Calculated properties

baddeleyite (ZrO$_2$), Ca at the Zr position neighboring an O vacancy defect, charge -1, spin 1/2, on the O site with 3 Zr at a mean 2.09 Å, about C1 symmetry, nucleus: Zr with 6 O at 2.05 to 2.27 Å, 3.48 Å from the atom with the most spin
functional: HSE06
remark: hardly checked against measurements for such a metal; the orbital term is left out, and may be large; the isotropic part lacks core polarization
axial ⁹¹Zr hyperfine coupling b (A∥ = a + 2b): -12.1 MHz